Simulation summary

| crystal | space group | case | method | remark | result |
|---|---|---|---|---|---|
| Ba2CaO3 | Immm | - | BEEF-vdW | - | E_f -2.7 eV per atom |
| MnPd2In | Fm-3m | - | HSE | - | V/N 17 Å^3/atom |
| Ag2PbS4Zn | I-4 | biaxially strained by -1.5% in the (001) plane | LDA | - | strain-induced change in total energy 1.879 meV per atom; mean biaxial stress (tension positive) -0.906 GPa |
| dhcp palladium | P63/mmc | - | PET-OMAD-S (machine-learned potential) | without LO-TO splitting | maximum zone-center phonon frequency (no LO-TO splitting) 229 cm-1 |
| HgCd3SeTe3 | P3m1 | - | r²SCAN | - | computed smallest direct gap 0.334 eV |
| SrZn5 | P6/mmm | - | AM05 | - | computed band gap 0.0 eV |
| C3CaMg | Pmn21 | - | r2SCAN0 | - | computed band gap 2.8 eV |
| AgAlScZn | F-43m | - | r²SCAN | - | E_f -0.3 eV per atom |
| SrAuCuGe2 | I-4m2 | +2.25% biaxial strain in the (001) plane, other dimensions held | HSE | - | computed band gap 0.0 eV |
| MoN2 (molybdenum dinitride) | P63/mmc | pressurized to 2.5 GPa | r²SCAN | - | volume change -0.728 % |
| BaClSe | Immm | - | M11-L | - | effective mass of electrons 0.46 m_e |
| InNi3 | Pm-3m | - | HSE | doubtful | V/N 13 Å^3/atom |